ordered W0.375Mo0.625 (#99), neutral W_Mo defect (site 1 of 4), 32-atom cell, W-rich | r2SCAN | formation enthalpy: 0.00 eV
CaF2-type NiSi2, (311) face, 14.6 Å film | r2SCAN+rVV10 | vacuum work function: 5.02 eV; vs experimental value: NiSi2 (Fm-3m): work function = 5.03 eV
Sr2Sb2Te (#139), (100) face, 4.3 Å film | r2SCAN | specific surface energy: 0.33 J/m2
Na4SnSe4 (#114), (001) face, 3.6 Å film | WC | calculated VBM–CBM gap: 1.83 eV; vs experimental value: bulk Na4SnSe4 (tetragonal): band gap = 2.17 eV (single crystal)
SnPt2S2Se4 (#12), 2D sheet, 2 layers | optB88-vdW | conduction band minimum below the vacuum level: 4.77 eV
Pb7S5Se2 (#2), neutral Vac_Se defect, 28-atom cell | HSE06 | calculated largest energy gap near the Fermi level: 0.547 eV | calculated HOMO-LUMO energy gap ΔEHL: 0.547 eV
TeO3, Cl_O defect in a sheet, 1 in 24 | PBEsol | substitutional energy: 1.65 eV
Mg2Pd4Sn3 (#12), (001) face, 9.1 Å film | SCAN+rVV10 | vacuum work function: 4.84 eV